{"compound": "Zr3Co2Ge3", "space_group": "Cmcm", "method": "DFT (r2SCAN)", "modulus of rigidity [GPa]": 87, "modulus of elasticity [GPa]": 218}
{"compound": "Ca2Bi2O5", "space_group": "#2", "method": "DFT (r2SCAN)", "modulus of rigidity [GPa]": 27, "modulus of elasticity [GPa]": 69}
{"compound": "NbMn2", "space_group": "#194", "system": "spin polarization neglected", "method": "DFT (r2SCAN)", "modulus of rigidity [GPa]": 64.1, "modulus of elasticity [GPa]": 178}
{"compound": "Au2S", "space_group": "#224", "method": "DFT (r2SCAN)", "modulus of rigidity [GPa]": 5, "modulus of elasticity [GPa]": 14}
{"compound": "Ti4GeN3", "space_group": "#194", "method": "DFT (r2SCAN)", "modulus of rigidity [GPa]": 141, "modulus of elasticity [GPa]": 350}
{"compound": "KPtSb2", "space_group": "#63", "method": "r²SCAN+rVV10", "modulus of rigidity [GPa]": 22, "modulus of elasticity [GPa]": 60}
{"compound": "Zr4Au3", "space_group": "I4/mmm", "method": "DFT (r2SCAN)", "modulus of rigidity [GPa]": 53, "modulus of elasticity [GPa]": 141}
{"compound": "HfMnNi6", "space_group": "#225", "method": "DFT (r2SCAN)", "modulus of rigidity [GPa]": 91, "modulus of elasticity [GPa]": 234}
{"compound": "PrTcAl", "space_group": "#74", "method": "DFT (r2SCAN)", "modulus of rigidity [GPa]": 46, "modulus of elasticity [GPa]": 121}
{"compound": "Y2Mo2O7", "space_group": "Fd-3m", "method": "DFT (r2SCAN)", "modulus of rigidity [GPa]": 87, "modulus of elasticity [GPa]": 227}
{"compound": "Zr2BeSi", "space_group": "Amm2", "method": "DFT (r2SCAN)", "modulus of rigidity [GPa]": 99, "modulus of elasticity [GPa]": 240}
{"compound": "NbGaSi", "space_group": "#63", "method": "r²SCAN+rVV10", "modulus of rigidity [GPa]": 116, "modulus of elasticity [GPa]": 281}
{"compound": "Gd4Mg3Rh2", "space_group": "#10", "method": "DFT (r2SCAN)", "modulus of rigidity [GPa]": 25, "modulus of elasticity [GPa]": 64}
{"compound": "Ca3Al2O6", "space_group": "#161", "method": "DFT (r2SCAN)", "modulus of rigidity [GPa]": 52, "modulus of elasticity [GPa]": 133, "measured": "Ca3Al2O6 (Pa-3): Young's modulus 145 GPa"}
{"compound": "W2Ir3B5", "space_group": "#44", "method": "DFT (r2SCAN)", "modulus of rigidity [GPa]": 197, "modulus of elasticity [GPa]": 492}
{"compound": "ZrFe6Sn6", "space_group": "#191", "method": "DFT (r2SCAN)", "modulus of rigidity [GPa]": 67, "modulus of elasticity [GPa]": 168}